PET-OMat-S (machine-learned potential) predicts that MgTiHgGa (Pmmm) has a polycrystalline shear modulus in the Voigt-Reuss-Hill approximation of 41.89 GPa, a VRH-averaged elastic modulus E of 107.2 GPa, a ν_H of 0.279, a longitudinal wave velocity of the polycrystalline aggregate of 4.178 km/s, an isotropic aggregate V_S of 2.312 km/s and a θ_D from the mean sound velocity of 291.9 K.

PET-OMat-S+D3(BJ) (machine-learned potential) predicts that monoclinic Be1 Mg2 Se1 Te4 Zn2 (Cm) has a polycrystalline shear modulus in the Voigt-Reuss-Hill approximation of 18.61 GPa, a VRH-averaged elastic modulus E of 49.27 GPa, a ν_H of 0.324, a longitudinal wave velocity of the polycrystalline aggregate of 3.897 km/s, an isotropic aggregate V_S of 1.989 km/s and a θ_D from the mean sound velocity of 219.9 K.

SevenNet-0 (machine-learned potential) predicts that monoclinic Hf2 Se3 (C2/m) (constrained to the Hf₂S₃ lattice) has a polycrystalline shear modulus in the Voigt-Reuss-Hill approximation of 42.77 GPa, a VRH-averaged elastic modulus E of 113.2 GPa, a ν_H of 0.323, a longitudinal wave velocity of the polycrystalline aggregate of 4.052 km/s, an isotropic aggregate V_S of 2.071 km/s and a θ_D from the mean sound velocity of 255.4 K.

MACE-MPA-0 (machine-learned potential) gives orthorhombic Fe3 O5 Sr2 (Immm) a polycrystalline shear modulus in the Voigt-Reuss-Hill approximation of 39.98 GPa, a VRH-averaged elastic modulus E of 105.1 GPa, a ν_H of 0.314, a longitudinal wave velocity of the polycrystalline aggregate of 5.348 km/s, an isotropic aggregate V_S of 2.784 km/s and a θ_D from the mean sound velocity of 388.5 K.